Compound	Symmetry	System	Method	Remark	Result
low-density amorphous InGaZnO4 (5.53 g/cm³)	-	O atom (bonded to 2 Ga and 1 Zn; 3.64 Å from the defect) at interstitial H (charge -1; as H on metal; nearest metals Zn at 1.6 Å, Zn at 1.7 Å, In at 2.3 Å, Ga at 3.3 Å and Zn at 3.5 Å)	DFT (r2SCAN)	such values missed their lab check; a learned potential made the glass; usually not the lowest form at this charge	NQCC C_Q for ¹⁷O 5.54 MHz; EFG tensor asymmetry 0.26
θ-aluminum(III) oxide	-	N_{O}–V_{Al} center, in its lowest form at each charge	hybrid DFT (HSE06)	the supercell may bias an open shell's anisotropy; not checked against measurements	CTL (0/-2) referenced to the valence band edge, cell volume changed hydrostatically by -1.5% 2.604 eV; CTL (0/-2) referenced to the valence band edge, cell volume changed hydrostatically by +1.5% 2.653 eV; Fermi level above E_V at which the stable charge state changes between 0 and -2, with -2% biaxial strain in the (001) plane 2.573 eV; Fermi level above E_V at which the stable charge state changes between 0 and -2, with +2% biaxial strain in the (001) plane 2.662 eV; CTL (0/-2) referenced to the valence band edge at -1% strain, uniaxial loading along [100] 2.674 eV; CTL (0/-2) referenced to the valence band edge at +1% strain, uniaxial loading along [100] 2.584 eV
anatase TiO2 with 1 Sc for Ti and 1 interstitial H in 8 formula units	-	lowest arrangement found, stress-free	HSE06 on r2SCAN+rVV10 geometries	the same calculation in r2SCAN+rVV10 missed its lab check; these methods wrongly put other TiO2 phases below rutile	relative phase energy E − E(rutile) -54.8 meV per formula unit
clean TiN(100) surface	-	reaction [C2H5O]* + MoO2Cl2 → Cl* + [C2H5O]MoO2Cl at a full inhibitor layer of ethanol (bound by EtOH → C2H5O* + ½ H2; 6.7 per nm²), 1.78 nm² cell	r2SCAN+rVV10	not checked against measurements; its electronic state is in doubt; the adsorbed precursor is ionized, so this holds only at about one per cell	E_a from the adsorbed state 1.36 eV
(2×1) Si(100) with F on every dimer atom, one each	-	etch step (*Ge)(*Si)SiF2 + F(g) → (*Si)SiF3 + *Ge• (F• breaking the Si-Ge back bond, from the Si side; once the site has reacted with 1 F2; Ge in place of one of the site's Si neighbours), 1.18 nm² cell	RPBE//r2SCAN+rVV10	not checked against measurements; the path was followed in a higher electronic state	energy of the product relative to the separated reactants -3.93 eV
amorphous multicomponent oxide with In, Ga and Zn cations in a mole ratio of 2:1:1	-	Zn atom (bonded to 4 O at 1.97 to 2.01 Å), defect-free, quenched sample 5	r2SCAN with semicore states	such values missed their lab check; a learned potential made the glass	C_Q (e²qQ/h) of ⁶⁷Zn -10.3 MHz
tantalum(IV) carbide	Fm-3m	W diffusion by exchange with a vacancy, on Ta's site, paired with a vacancy of Ta, rich limits set by the pure elements or spontaneous vacancies, ignoring other compounds	PBEsol on r2SCAN geometries	the same calculation in r2SCAN missed its lab check; diffusion in real samples may be far faster	diffusion activation energy at the equilibrium vacancy concentration under Ta-rich conditions 8.42 eV; diffusion activation energy at the equilibrium vacancy concentration under C-rich conditions 7.99 eV
Ru(0001), with a quarter layer of O in hcp hollows (2×2)	-	surface Ru atom (bonded to 9 Ru, and to N of the adsorbate; 1.2 Å below the adsorbate-free surface's top heavy atom) beside intact adsorbed tBuNH2, coverage 0.99 per nm²	r2SCAN+rVV10	-	shortest Ru–Ru bond length 2.60 angstrom; longest Ru–Ru bond length 2.72 angstrom; surface–adsorbate Ru–N bond length 2.25 angstrom